First-principles data

As measured, Zn2SiO4 (willemite, R-3) has a refractive index of 1.691 (at 589 nm) and a size of the birefringence of 0.03 (at 589 nm). When zinc orthosilicate phase II is calculated with r2SCAN+D3(BJ)-ATM, the softest optical mode frequency at q = 0 (negative if unstable) is 102.0 cm⁻¹, the mean high-frequency relative permittivity is 3.215, the directionally averaged long-wavelength refractive index is 1.793 and the birefringence Δn (n_e − n_o) is -0.021. When tetradymite-type Bi2Te2Se (space group R-3m, rhombohedral) (uniaxial strain ∥ [1-100]: -3%) is calculated with LDA, the V/N is 31 Å3/atom. We ran optB88-vdW on ordered Sn0.25Ge0.75 (space group Cm, monoclinic) (remark: doubtful: it includes the strain energy of another functional's geometry) and found that its heat of formation is 0.0 eV per atom. We ran Tersoff (force field) on ordered Si0.25Ge0.75 (space group R3m, rhombohedral) (under biaxial strain of +3% in the (0001) plane) and found that its softest optical mode frequency at q = 0 (negative if unstable) is 75.57 cm⁻¹.